Computed values

With r²SCAN on r²SCAN+rVV10 geometries, we obtain for a surface W atom (bonded to 10 W, and to N and Sn of the adsorbate; 0.2 Å above the adsorbate-free surface's top heavy atom; one of 2 alike) beside intact adsorbed Sn(NMe2)4 on adsorbate-free W(110) (areal coverage of 0.88 per square nanometer) (remark: at best metastable, as a reacted form is lower) a ground-state QTAIM charge of W of 0.26 e and a Bader charge on W in the core-hole state, including the charge of the hole of -0.33 e.